First-principles data

compound; space group; case; functional; remark; result
α′-InAg3; -; As substitutional on In, 1/8 substitution; HSE06; -; electronic density of states near the Fermi level (within about 0.4 eV) 0.295 states/eV per atom
rhombohedral Zn6MgO7; R3, No. 146; neutral O-site vacancy (site 2 of 3), 28-atom supercell; DSH; -; "theoretical largest energy gap near the Fermi level 3.967 eV; theoretical energy gap between occupied and unoccupied states 3.967 eV"
tetragonal GaNiZr4; P4/mcc, No. 124; -; LDA; -; electronic density of states near the Fermi level (within about 0.4 eV) 1.282 states/eV per atom
orthorhombic Zn5Pt6Mn; Cmmm, No. 65; (010) surface, 6.0 Å thick layer; r2SCAN; not the ground state; workfunction 4.79 eV